Compound	Symmetry	Case	Method	Remark	Result
monoclinic Ca1 Rh1 Zn1	C2/m, monoclinic	Ga-on-Zn substitution, 1 out of 12	r²SCAN+D3(BJ)	doubtful: it includes the strain energy of another functional's geometry	energy of substitution -0.62 eV
LaNiSi2	R-3m	-	r²SCAN	-	volume 18.2 Å³/atom
cubic Mg2Ge	-	neutral antisite Mg on the Ge sublattice, 24-atom simulation cell, Ge-rich chemical potentials	rSCAN	-	defect formation energy 3.64 eV
tetragonal Ir1 La1 Rh1 Sb2 (100)	P4/nmm, tetragonal	9.1 Å slab	r²SCAN	-	computed band-gap energy 0.00 eV
monoclinic Sb2 Ta1 Zr5	C2/c, monoclinic	neutral antisite Sb on the Ta sublattice, 32-atom supercell	r²SCAN+SOC	-	electronic density of states near the Fermi level (within about 0.4 eV) 0.779 states/eV per atom
4Ha-NbSe2	-	As-on-Se substitution (site 4 of 4), 1 out of 24	LDA	-	electronic density of states near the Fermi level (within about 0.4 eV) 0.748 states/eV per atom
tetragonal Ca2 Ge4 Pd3 Rh1	P-4m2, tetragonal	Li-on-Pd substitution (5-fold site), with 16.7% lithium	r²SCAN	-	electronic density of states near the Fermi level (within about 0.4 eV) 0.416 states/eV per atom
AsP3	R3m	neutral P vacancy (site 3 of 3), 64-atom cell	BEEF-vdW	-	electronic density of states near the Fermi level (within about 0.4 eV) 0.148 states/eV per atom
monoclinic Al8 Mg1 Ni4	C2/m, monoclinic	neutral antisite Ni on the Al sublattice (14-fold site), 26-atom supercell	r²SCAN	-	electronic density of states near the Fermi level (within about 0.4 eV) 0.368 states/eV per atom
Ti8CN3	P-4m2	B substituting for N (site 1 of 2), 1 in 6	PBEsol	-	electronic density of states near the Fermi level (within about 0.4 eV) 0.633 states/eV per atom
orthorhombic B1 N1 Ti2 (001)	Cmcm, orthorhombic	9.0 Å slab	HSE06	-	work function Φ 3.35 eV
monoclinic Ba1 P2 Pd8 (001)	C2/m, monoclinic	15.0 Å slab	HSE06	-	computed band-gap energy 0.00 eV
orthorhombic Pb3 Se1 Sn2 Te4 (100)	Imm2, orthorhombic	8.9 Å slab	HSE06	-	ionization potential (IP) 4.66 eV
rhombohedral Ag1 Cu1 Ni1 Sn1	R-3m, rhombohedral	neutral Sn vacancy defect (next to 6 Cu and 2 Ni), 32-atom simulation cell, with respect to the elemental phases	PBEsol	doubtful	defect formation energy 0.60 eV
monoclinic Co1 Hf3 Si3	C2/m, monoclinic	-	PBEsol	-	electronic density of states near the Fermi level (within about 0.4 eV) 0.505 states/eV per atom
Rb2PdAgF6	I4/mmm	Ca substituting for Rb, 1 in 6	r²SCAN	-	energy of substitution -1.81 eV